Calculated properties

The (010) surface of TaNb2CN2 in Imm2, no. 44 (6.6 Å thick film) was studied in PET-OMat-S (machine-learned potential), where its surface energy equals 1.11 J/m².
The (110) surface of 3C-SiC in F-43m, no. 216 (H-terminated 10.9 Å slab) was studied in GGA-PBE, where its ionization potential equals 5.08 eV.
Within WC, Cl substituting for Te (6-fold site) in a sheet of GeIn2Te4 (25% Cl) is found to have a density of states within about 0.4 eV of the Fermi level of 0.412 states/eV per atom.
Within GGA-PBE, the (100) surface of CrTaO4 in Cmmm, no. 65 (6.5 Å thick film) is found to have a net moment of 0.47 μB per atom.